HfCu2 [P6/mmm], (11-20) surface, 12.7 Å film | HSE06 | computed bandgap energy 0.0 eV
SrCaCo4N4 [No. 97] | PBEsol+DMFT | computed bandgap energy 0.0 eV
CaTi2Ir2(100) slab [No. 139], film 4.2 angstroms in thickness | HSE06 | computed bandgap energy 0.0 eV
La4AuAg2Ga(10-10) slab [No. 166], film 7.6 angstroms in thickness | PBEsol | computed bandgap energy 0.0 eV